the aqueous reaction HF + H8Si4 (SMILES [SiH2]1[SiH2][SiH2][SiH2]1) → SiH2F(SiH2SiH2SiH3), undissociated molecules at 1 mol/L in pure water, no explicit solvent / ωB97M-V/C-PCM//B3LYP-D4 (remark: checked against only a few measurements) / Gibbs energy of reaction at 25 °C -129.6 kJ/mol
RhF<sub>5</sub> on the mixed aluminum/rhodium-terminated RhAl (110) surface / optB88-vdW//rev-vdW-DF2 (remark: the same calculation in rev-vdW-DF2 missed its lab check) / adsorption energy (negative if bound) -7.57 eV / formation energy (against Rh(s), HF(g) and H2(g)) -1.30 eV
antipolar orthorhombic (Pbca) ZrO2 with Mg on 3.12% of the cation sites and compensating vacancies on 1.56% of the O sites, clamped to the polar phase's (001) plane at -1% biaxial strain, in its own lowest orientation, one quasi-random Zr31MgO63 cell / HSE06 on r²SCAN+rVV10 geometries (remark: not checked against measurements) / highest filled level relative to the polar Pca21 film's (aligned at the anions) -0.10 eV / lowest empty level relative to the polar Pca21 film's (aligned at the anions) -0.05 eV
InGaZnO<sub>4</sub> (amorphous), Ga atom (bonded to 4 O and 1 H; to 4 O without the defect; 1.71 Å from the defect) at interstitial H (charge -1; as H on metal; nearest metals Zn at 1.7 Å, Ga at 1.7 Å, Zn at 2.7 Å, Ga at 3.2 Å and Ga at 3.2 Å) / DFT (r2SCAN) (remark: such values missed their lab check; a learned potential made the glass; usually not the lowest form at this charge) / quadrupole coupling C_Q of ⁷¹Ga 17.8 MHz / field-gradient asymmetry η 0.58
α-cristobalite SiO2(101) with 4.9 single silanols per nm², O atom (in C2H6InO3; bonded to 2 O) of the adsorbed product of the step O-InMe2* + O3 → O-InMe(CH2-OOOH)* (earlier: InMe3 binds at O-H and loses Me as CH4), coverage 0.61 per nm² / HSE06 ΔSCF on r²SCAN+rVV10 geometries (remark: not checked against measurements; the product may have lower forms; less sure, as electrons probably drifted into a level that the hole pulls down) / core-level O 1s binding-energy shift (relative to O bonded to 2 O in gaseous O3) -7.09 eV
intermetallic CaPdSn (Pnma), lattice parameters b < a < c / DFT (r2SCAN) / lattice constant a 7.362 Å / lattice constant b 4.637 Å / lattice constant c 7.967 Å
adsorbed atomic B on Al-terminated RuAl(100) / rev-vdW-DF2 / shortest bond from adsorbate B to surface Al 2.16 Å / shortest bond from adsorbate B to surface Ru 2.34 Å
amorphous phase of HfO<sub>2</sub>, reaction Hf-O + CH3OH → Hf-OCH3 + H-O of one molecule with one Hf-O bond, at one 2.17 Å bond picked as typical, with the attacked Hf bonded to 7 O, and the leaving O to 4 Hf at angles of 101°, 106° and 130° to the bond, with the molecule beside it, before it reacts / r²SCAN+rVV10 (remark: a learned potential made the glass; other bonds change too) / distance from the attacked Hf to the leaving O 2.16 Å / distance from the attacked Hf to the molecule's O 2.07 Å / distance from the molecule's O to the transferred H 1.06 Å / distance from the leaving O to the transferred H 3.71 Å